Calculated properties

splitting of H2* into 2 H* on Al-terminated Al3Ti(110) with I precoverage of 8.6 per nm², supercell area of 1.4 nm²
functional: harmonic transition-state theory on RPBE//rev-vdW-DF2
remark: the layer has a lower arrangement that the search missed; the surface itself rearranges; counts from the reactant's rearranged layer; the top may be too high, as its layer is in a higher form than the reactant's; the search may have missed a lower arrangement of the layer; may include a further rebuilding of the surface; a lower path may have been missed; DFT didn't follow the whole path
common logarithm of the reaction probability per surface collision from the gas phase at 300 °C, layer blocking not included: -16.6

reaction Pt(CH3)2(CO)2* → Pt(CH2)(CH3)(CO)2* + H* on Si-terminated PtSi(011) (axes b < a < c) precovered with 2.5 H per nm², supercell area of 1.58 nm²
functional: harmonic transition-state theory on RPBE//rev-vdW-DF2
remark: may be too fast, as any rise to the separated fragments isn't counted
common logarithm of the reaction probability per surface collision from the gas phase at 300 °C, layer blocking not included: -15.9

the reaction HI* → H* + I* on Ir(111) precovered with 2.5 Me-amd per nm², 1.61 nm² cell, Me-amd: N,N'-dimethylacetamidinate
functional: harmonic transition-state theory on RPBE//rev-vdW-DF2
remark: any barrier to entering the layer is left out; the saddle is mainly another motion than the bond's breaking
common logarithm of the reaction probability per surface collision from the gas phase at 300 °C, layer blocking not included: -3.8

CH3CH2OH(ads) → CH3CH2O(ads) + H(ads) on Mo(110) at a CH2CHCHCH2 precoverage of 1.8 nm⁻², supercell area of 1.12 nm²
functional: harmonic transition-state theory on rev-vdW-DF2
remark: this method missed its lab check on clean surfaces' barriers; the layer has a lower arrangement that the search missed; any barrier to entering the layer is left out
common logarithm of the reaction probability per surface collision from the gas phase at 300 °C, layer blocking not included: 0.0

HCOOH* decomposition to CHOH* + O* over Rh(211) in the presence of coadsorbed ethylcyclopentadienyl (EtCp) at 1.7 nm⁻², supercell area of 1.78 nm²
functional: harmonic transition-state theory on r2SCAN+rVV10//rev-vdW-DF2
remark: the same calculation in rev-vdW-DF2 missed its lab check on clean surfaces' barriers; any barrier to entering the layer is left out; the slab's lower magnetic state isn't used
common logarithm of the reaction probability per surface collision from the gas phase at 300 °C, layer blocking not included: -1.8

the reaction SiH(CH3)3* → Si(CH3)3* + H* on Ru(0001) precovered with 2.5 acac per nm², 1.59 nm² cell, acac: acetylacetonate
functional: harmonic transition-state theory on optB88-vdW//rev-vdW-DF2
remark: the same calculation in rev-vdW-DF2 missed its lab check on clean surfaces' barriers; the barrier may be far too high, as the top wasn't joined to the reactant; any barrier to entering the layer is left out; no saddle, as the path falls straight to the products; may be too fast, as any rise to the separated fragments isn't counted
common logarithm of the reaction probability per surface collision from the gas phase at 300 °C, layer blocking not included: -1.6

the reaction Si2Cl6* → 2 SiCl3* on Co/Si-terminated CoSi(100) precovered with 0.6 iPr-dad per nm², 1.56 nm² cell, iPr-dad: 1,4-diisopropyl-1,4-diazabutadiene
functional: harmonic transition-state theory on r2SCAN+rVV10//rev-vdW-DF2
remark: the same calculation in rev-vdW-DF2 missed its lab check on clean surfaces' barriers; the saddle is mainly another motion than the bond's breaking; the slab's lower magnetic state isn't used; may be too fast, as any rise to the separated fragments isn't counted; further bonds break past the saddle
common logarithm of the reaction probability per surface collision from the gas phase at 300 °C, layer blocking not included: 0.0

CuCl* → Cu* + Cl*, θ-CuAl2(001), Al-terminated, 6.2 C2H5·nm⁻² pre-adsorbed, supercell area of 1.46 nm²
functional: harmonic transition-state theory on RPBE//rev-vdW-DF2
remark: the layer has a lower arrangement that the search missed; the surface itself rearranges; any barrier to entering the layer is left out
common logarithm of the reaction probability per surface collision from the gas phase at 300 °C, layer blocking not included: 0.0

reaction Si2Cl6* → 2 SiCl3* on Ni/Si-terminated NiSi(111) precovered with 2.6 PF3 per nm², supercell area of 1.16 nm²
functional: harmonic transition-state theory on RPBE//rev-vdW-DF2
remark: only an estimate, as no saddle converged; may be too fast, as any rise to the separated fragments isn't counted; further bonds break past the saddle
common logarithm of the reaction probability per surface collision from the gas phase at 300 °C, layer blocking not included: -35.9

AlH(CH3)2* ⟶ AlH(CH3)* + CH3* on Al/Ir-terminated IrAl(110) with a prior CH3 areal density of 7.8 per nm², supercell area of 1.02 nm²
functional: harmonic transition-state theory on rev-vdW-DF2
remark: this method missed its lab check on clean surfaces' barriers; the saddle has no imaginary mode on a rigid slab; the surface itself rearranges; the layer rearranges into a higher form than its reference, and a lower one may exist; any barrier to entering the layer is left out
common logarithm of the reaction probability per surface collision from the gas phase at 300 °C, layer blocking not included: -17.4

Si2H6* dissociation to 2 SiH3* on NiSi2(111) (Si-terminated) with a preadsorbed CO coverage of 7.8 nm⁻², supercell area of 1.15 nm²
functional: harmonic transition-state theory on RPBE//rev-vdW-DF2
remark: the layer has a lower arrangement that the search missed; counts from the reactant's rearranged layer; the top may be too high, as its layer is in a higher form than the reactant's; the layer is metastable
common logarithm of the reaction probability per surface collision from the gas phase at 300 °C, layer blocking not included: -23.0

Si3H8* → SiH3SiHSiH3* + H* on Cl-precovered, Si-terminated tetragonal MoSi2(112) (8.1 Cl/nm²), supercell area of 1.24 nm²
functional: harmonic transition-state theory on rev-vdW-DF2
remark: this method missed its lab check on clean surfaces' barriers; the layer has a lower arrangement that the search missed; the surface itself rearranges; the layer rearranges into a higher form than its reference, and a lower one may exist; may include a further rebuilding of the surface
common logarithm of the reaction probability per surface collision from the gas phase at 300 °C, layer blocking not included: -17.3

the reaction ScBr3* → ScBr2* + Br* on Al/Sc-terminated Al3Sc(111) precovered with 3.4 CH3CH(CH2)CH3 per nm², 1.16 nm² cell
functional: harmonic transition-state theory on optB88-vdW//rev-vdW-DF2
remark: the same calculation in rev-vdW-DF2 missed its lab check on clean surfaces' barriers; the barrier may be too high, as the path starts above the reactants' lowest state; the saddle has no imaginary mode on a rigid slab; the layer rearranges into a higher form than its reference, and a lower one may exist; any barrier to entering the layer is left out; may be too fast, as any rise to the separated fragments isn't counted
common logarithm of the reaction probability per surface collision from the gas phase at 300 °C, layer blocking not included: 0.0

reaction HI* → H* + I* on Al-terminated γ-TiAl(110) precovered with 7.3 I per nm², supercell area of 1.37 nm²
functional: harmonic transition-state theory on r2SCAN+rVV10//rev-vdW-DF2
remark: the same calculation in rev-vdW-DF2 missed its lab check on clean surfaces' barriers; the layer has a lower arrangement that the search missed; the surface itself rearranges; counts from the reactant's rearranged layer; the search may have missed a lower arrangement of the layer; may include a further rebuilding of the surface; the slab's lower magnetic state isn't used
common logarithm of the reaction probability per surface collision from the gas phase at 300 °C, layer blocking not included: -3.5

reaction Si3H8* → SiH3SiH2SiH2* + H* on Ru/Si-terminated CsCl-type RuSi(110) with 3.1 PF3 per nm² preadsorbed, supercell area of 0.97 nm²
functional: harmonic transition-state theory on r2SCAN+rVV10//rev-vdW-DF2
remark: the same calculation in rev-vdW-DF2 missed its lab check on clean surfaces' barriers
common logarithm of the reaction probability per surface collision from the gas phase at 300 °C, layer blocking not included: 0.0

dissociation of adsorbed SiH2Cl2 into adsorbed SiHCl2 and H on the Br-covered, Si-terminated TaSi2(10-12) surface (7.9 Br nm⁻²), supercell area of 1.53 nm²
functional: harmonic transition-state theory on rev-vdW-DF2
remark: this method missed its lab check on clean surfaces' barriers; the layer has a lower arrangement that the search missed; the surface itself rearranges; the layer rearranges into a higher form than its reference, and a lower one may exist; may include a further rebuilding of the surface; the barrier may be far too high, as the top wasn't joined to the reactant; no saddle, as the path falls straight to the products
common logarithm of the reaction probability per surface collision from the gas phase at 300 °C, layer blocking not included: -15.9

the reaction SiH3N(CH3)2* → N(CH3)2* + SiH3* on Ni-terminated δ-Ni2Si(100) (axes b < a < c) precovered with 5.7 CO per nm², 1.05 nm² cell
functional: harmonic transition-state theory on RPBE//rev-vdW-DF2
remark: the layer rearranges into a higher form than its reference, and a lower one may exist; only an estimate, as no saddle converged; may be too fast, as any rise to the separated fragments isn't counted
common logarithm of the reaction probability per surface collision from the gas phase at 300 °C, layer blocking not included: -16.7